Computed values

* ScAgTeSe (space group P2/m): PET-MAD-S 1.6 (machine-learned potential) bulk modulus K 55 GPa
* CoPt (space group P-3m1): MS0 net spin moment 1.11 μ_B/atom [observed: CoPt (CuAu type, P4/mmm): saturation moment per atom 1 μB (0 K, ordered state)]
* Li2TeCl6 (space group P-31c): vdW-DF3-opt1 relative energy taking the P-31m atomic ordering with 67% unlike-species pairs as zero -0.688 meV per atom
* Sc<sub>2</sub>NbSb (space group Ama2): PET-OMAD-S (machine-learned potential) (remark: without LO-TO splitting) highest Γ-point phonon frequency 291 cm-1
* Co<sub>2</sub>FeGa (space group Fm-3m): HSE06 density of states within about 0.2 eV of the Fermi energy 0.720 states/eV per atom, spin polarization near the Fermi level -65.17 %, polycrystalline shear modulus in the Voigt-Reuss-Hill approximation 65.15 GPa, Hill-averaged Young's modulus 160.3 GPa, c<sub>11</sub> 142.1 GPa, c<sub>12</sub> 77.44 GPa
* Ti2Rh2CoCuAl2 (space group P-4m2): HSE06 net spin moment 0.15 μ_B/atom
* Mg<sub>3</sub>Cu<sub>3</sub>P<sub>4</sub> (space group P-43m): PBEsol formation energy per atom -0.21 eV atom⁻¹
* NiSi (space group Pmmn), +5.4% shear strain between [010] and [100]: r2SCAN density of states within about 0.2 eV of the Fermi energy 0.268 states/eV per atom, average electron speed at the Fermi level 5.965 10⁵ m/s, total energy per atom referenced to zero strain 13.27 meV per atom, shearing stress (τ) 6.861 GPa